rev-vdW-DF2//r2SCAN+rVV10 predicts that Co(CO)3(NO) adsorbed on a full inhibitor layer of aniline (bound by aniline → C6H6N* + ½ H2; 5.4 per nm²) on bare copper(111) (1.48 nm² cell) (remark: not checked against measurements) has a molecular adsorption energy (negative if bound) of -0.25 eV.

rev-vdW-DF2//r2SCAN+rVV10 gives GaCl3 adsorbed on a full inhibitor layer of (dimethylamino)trimethylsilane (bound by SiMe3(NMe2) + H* → SiC3H9* + C2H7N; 2.5 per nm²), less one molecule per cell, on OH-terminated amorphous HfO2 (6.7 OH nm⁻²) (1.19 nm² cell) (remark: not checked against measurements; one patch of a glass that a learned potential made) a molecular adsorption energy (negative if bound) of -1.68 eV.

r2SCAN+rVV10 predicts that the reaction Ru(tmm)(CO)3 → Ru(tmm)(CO)2* + CO (Ru(tmm)(CO)3 = tricarbonyl(trimethylenemethane)ruthenium) at a full inhibitor layer of aniline (bound by aniline → aniline*; 0.9 per nm²) on F-terminated amorphous Al2O3 (7.2 F nm⁻²) (1.11 nm² cell) (remark: not checked against measurements; one patch of a glass that a learned potential made; the slab has a lower form) has a reaction energy (from the separated reactants to the adsorbed products) of 0.84 eV and a reaction energy (from the separated reactants to the separated products) of 1.08 eV.

r2SCAN+rVV10 gives the reaction Hf(NMe2)4 → C8H23HfN4* + H* (by C-H scission; Hf(NMe2)4 = tetrakis(dimethylamido)hafnium) at a full inhibitor layer of phenylphosphonic acid (bound by PhPO3H2 → PC6H6O3* + ½ H2; 2.0 per nm²) on bare tungsten(110) (1.48 nm² cell) (remark: not checked against measurements; an unconfirmed saddle; other bonds change too; the true top may be higher) a transition-state energy (relative to the separated reactants) of -1.10 eV and a shift of the transition-state energy by the inhibitor (inhibited less uninhibited surface, each at its best site) of 2.52 eV.

RPBE//r2SCAN+rVV10 predicts that the reaction N-H* + SiMe3(NMe2) → N-SiMe3* + HNMe2 (SiMe3(NMe2) = (dimethylamino)trimethylsilane) on θ-TaN(0001), with a full layer of NH in the places of the next N (0.89 nm² cell) (remark: not checked against measurements; a structure isn't fully relaxed; its electronic state is in doubt) has a reaction energy (from the separated reactants to the adsorbed products) of 0.90 eV, a reaction energy (from the separated reactants to the separated products) of 0.60 eV and a desorption energy of the gaseous product of -0.30 eV.

transition-state theory on ωB97M-V//r2SCAN+rVV10 predicts that the reaction O-H* + Ru(tmm)(CO)3 → O-Ru(CO)3(tmm·H)* (Ru(tmm)(CO)3 = tricarbonyl(trimethylenemethane)ruthenium) at a full inhibitor layer of 1,3-diisopropylimidazol-2-ylidene (bound by IiPr + H* → C9H17N2*; 0.7 per nm²) on methylated a-SiO2 slab modeling SiOCH, bearing 2.8 Si-CH3 groups and 1.4 OH groups per nm² (1.45 nm² cell, gas at 10 Pa) (remark: not checked against measurements; one patch of a glass that a learned potential made; the product can fall back, so it assumes a further step that takes 1 s; the slab may have a lower form; with estimated vibrations) has a log10 of the net rate per site in s⁻¹, ignoring competing reactions (150 °C) of -28.1, a log10 of the net rate per site in s⁻¹, ignoring competing reactions (250 °C) of -23.8 and a log10 of the net rate per site in s⁻¹, ignoring competing reactions (350 °C) of -22.1.

transition-state theory on r2SCAN+rVV10 predicts that the reaction Ru(EtCp)2 → C14H17Ru* + H* (by C-H scission, on the surface's metal atoms; Ru(EtCp)2 = bis(ethylcyclopentadienyl)ruthenium) at a full inhibitor layer of (dimethylamino)trimethylsilane (bound by SiMe3(NMe2) → SiC5H14N* + ½ H2; 2.0 per nm²) on bare (001) surface of tetragonal β-Mo2N-type W2N (1.46 nm² cell, gas at 10 Pa) (remark: not checked against measurements; assumes that the H is carried off; its electronic state is in doubt; the slab has a lower form; the top may be a constrained point on the way into the layer; with estimated vibrations) has a log10 of the net rate per site in s⁻¹, ignoring competing reactions (150 °C) of -5.0, a log10 of the net rate per site in s⁻¹, ignoring competing reactions (250 °C) of -4.6 and a log10 of the net rate per site in s⁻¹, ignoring competing reactions (350 °C) of -4.2.

transition-state theory on r2SCAN+rVV10 predicts that tricarbonyl(trimethylenemethane)ruthenium adsorbed on a full inhibitor layer of benzenethiol (bound by PhSH → C6H5S* + ½ H2; 1.9 per nm²) on bare ruthenium(0001) (1.57 nm² cell) (remark: not checked against measurements; with estimated vibrations) has a Arrhenius activation energy of molecular desorption (250 °C) of 0.52 eV, a log10 of the prefactor of molecular desorption in s⁻¹ (250 °C) of 17.6, a log10 of the rate constant of molecular desorption in s⁻¹ (150 °C) of 11.3 and a log10 of the rate constant of molecular desorption in s⁻¹ (250 °C) of 12.5.